First-principles data

Fddd Sc2Se3(001) on P4/nmm BiOF(001) by r2SCAN+rVV10 => work of separation 0.683 J/m², shortest distance across 2.15 Å, interface dipole 1.45 eV
P4_2/mnm SnO2 (101)/P2_12_12 As2SO6 (001) interface by r2SCAN+rVV10 => work of separation 0.659 J/m², shortest distance across 1.96 Å, interface dipole -0.191 eV
P6_3/mmc Ru (0001)/Pnma YAlO3 (110) interface by r2SCAN+rVV10 (remark: this method failed a lab check: work of separation) => work of separation 1.21 J/m²
Im-3m W (100)/C2/c Pd5B2 (201) interface, fit 4 by r2SCAN+rVV10 => work of separation 4.88 J/m², shortest distance across 2.23 Å, contact potential -0.354 eV